{"formula": "WVS3Se", "sg": "P3m1, no. 156", "xc": "SCAN+rVV10", "theoretical Eg [eV]": 0.00}
{"formula": "WSn3S6Te2", "sg": "P3m1", "xc": "PBEsol", "theoretical Eg [eV]": 0.00}